Simulation summary

4H-carborundum, Mg dopant on a Si site neighboring a Mg dopant on a Si site, 4H polytype, charge -1, spin 3/2, on the hexagonal site of Si and the quasi-cubic site of Si, about C1 symmetry, nucleus: C with 3 Si at 1.85 to 1.86 Å and 1 Mg at 2.15 Å, 3.49 Å from the atom with the most spin
functional: hybrid DFT (HSE06)
isotropic ¹³C hyperfine coupling constant: 14.6 MHz
b(¹³C) (where A∥ = a + 2b): 15.8 MHz
Voronoi atomic spin population ρ: 0.496 electrons
PAW-sphere s spin population of the atom: 0.015 electrons
site-projected net spin of p character (PAW sphere): 0.267 electrons

carbon (C) [Fd-3m, no. 227], Li on a lattice site, charge 0, spin 3/2, about C3v symmetry, nucleus: C with 4 C at 1.48 to 1.55 Å, 1.48 Å from the atom with the most spin, mean of 3 alike
functional: r2SCAN on HSE06 geometries
remark: in a test radical the isotropic part was over 25% off the all-electron value
isotropic ¹³C hyperfine coupling constant: -5.45 MHz
b(¹³C) (where A∥ = a + 2b): 1.02 MHz